Simulation summary

NH2-functionalized (101) face of α-cristobalite SiO2 (4.9 groups/nm²), band of the N-H stretch of weakly hydrogen-bonded NH2 bonded to Hf and Si (the higher in wavenumber of 2 such; one mode per cell) at the reacting site after the step N-H* + Hf(NEtMe)4 → N-Hf(NEtMe)3* + HNEtMe, slab model with a cell area of 1.6 nm² by DFT-PBEsol (remark: not checked against measurements; one of several forms of this termination; the product may have lower forms) -> infrared intensity (per cell, field normal to the surface) 22 km/mol